compound & symmetry & system & method & remark & result \\
\hline
Mg2 S3 Se3 Sn1 Zn3 & P31m, No. 157 & (10-10) slab, 6.0 Å thin film & HSE06@PBE & - & ionization potential 5.33 eV \\
Li1 Sb1 Te2 & R-3m, No. 166 & neutral lithium on the antimony site (Li_Sb), biaxially strained by -1% in the (0001) plane (ordered-cell indices), supercell of 28 atoms, chemical potentials of the pure elements & PET-MAD-S 1.6 (machine-learned potential) & - & formation energy E_f -1.16 eV \\
RhGe & P63mc & (11-20) surface, 7.4 Å film & PBE & - & surface energy 0.65 J/m2 \\
Co2 Ni1 Si3 V3 & P3m1, No. 156 & - & PBE & - & density of states within about 0.4 eV of the Fermi energy 0.582 states/eV per atom; spin polarisation in the vicinity of the Fermi level 11.50 %; largest atomic spin magnetic moment 0.340 μB \\
CNH6F & R3m & - & PBEsol+D3(BJ) & - & computed energy band gap 6.26 eV \\
Ge2 N4 Sn1 & I-42d, No. 122 & - & PBE & doubtful & directionally averaged hole effective mass (harmonic mean) 2.100 m_e \\
Ag1 Co1 & P-6m2, No. 187 & (11-20) slab, 8.0 Å thin film & PBEsol & - & total magnetic moment per atom 0.83 μB/atom \\
Sc5AlN6 & C2/m & - & PBE & - & lattice parameter a 16.33 Å; b-axis length 3.148 Å; unit-cell edge length c 5.468 Å; lattice parameter β (conventional cell) 109.2 degrees \\
galena (PbS) & Fm-3m & neutral S vacancy, 32-atom cell, S-rich & PBEsol & - & formation energy E_f 2.06 eV \\
Al4 As1 Ga1 P4 & I-4, No. 82 & - & PBEsol & - & volumetric mass density 2.997 g/cm^3; average nearest-neighbor distance ⟨dNN⟩ 2.375 Å; lattice parameter a 8.704 Å; unit-cell edge length c 5.506 Å; mean separation ⟨d⟩ between arsenic and its 4 closest neighbors 2.445 Å; mean separation ⟨d⟩ between phosphorus and its 4 closest neighbors 2.369 Å \\
PbSnO2 & P4/nmm & sheet, 1 layer & r2SCAN+D3(BJ) & doubtful & conduction band minimum below the vacuum level 1.49 eV \\
Al2 As5 Ga3 & Cm, No. 8 & germanium incorporated on the aluminum sublattice (Ge_Al) (site 2 of 2), 1 of 6 replaced & LDA & doubtful & substitution energy E_sub 1.64 eV \\